Calculated properties

Compound & Space group & System & Theory & Remark & Result \\
\hline
Sn2TiS2Se4 & P3m1 & - & HSE06+D3 & - & theoretical VBM–CBM gap 0.62 eV \\
C$_{2}$H$_{6}$Cd & #14 & - & r2SCAN+rVV10 & - & ΔH$_{f}$ -0.04 eV atom⁻¹ \\
MoRuGe & P-6m2 & - & PBEsol & - & ΔH$_{f}$ -0.20 eV atom⁻¹ \\
silver vanadium fluoride (AgVF$_{6}$) & #148 & - & HSE12 & - & theoretical direct band gap 3.177 eV \\
iron nickel silicide (FeNiSi) & #194 & - & mBEEF & - & DOS within ~0.2 eV of E$_{F}$ 0.759 states/eV per atom; degree of spin polarisation around E$_{F}$ -61.28 %; largest local spin magnetic moment μ$_{spin}$ 2.463 μ_B \\
CuNi$_{4}$Al$_{5}$ intermetallic & #156 & P = 2 GPa & HSE06 & - & volume per atom 12.7 Å³/atom \\
palladium manganese antimonide (Pd$_{5}$Mn$_{2}$Sb) & #139 & - & LDA & not the ground state & DOS within ~0.2 eV of E$_{F}$ 0.549 states/eV per atom; degree of spin polarisation around E$_{F}$ -7.87 %; largest local spin magnetic moment μ$_{spin}$ 3.832 μ_B \\
Sn5STe4 & Imm2 & on the lattice of Ge5STe4 & HSE06 & - & theoretical VBM–CBM gap 0.00 eV \\
GaBr2 & Cm & - & DSH & - & theoretical direct band gap 4.690 eV \\
Ca$_{2}$MgAg$_{4}$Cd$_{3}$ intermetallic & #115 & - & HSE06 & - & softest optical mode frequency at q = 0 (negative if unstable) 37.81 cm^-1 \\
In$_{4}$ZnP$_{4}$Te & #160 & - & r2SCAN & - & volume per atom 26.3 Å³/atom \\
Lu$_{2}$InGa intermetallic & #123 & - & PBEsol+SOC & - & theoretical VBM–CBM gap 0.00 eV \\
La$_{3}$Rh$_{2}$ZnGa$_{2}$ intermetallic & #8 & - & HSE06 & - & theoretical VBM–CBM gap 0.00 eV \\
Zn$_{5}$OTe$_{4}$ & #82 & - & PBEsol & - & volume per atom 23.7 Å³/atom \\
BeCuGaSe3 & Cc & -1% biaxial strain in the (001) plane & r2SCAN & - & volume per atom 19.9 Å³/atom \\
Hf4NbWN6 & Amm2 & - & PBEsol & - & volume per atom 10.9 Å³/atom \\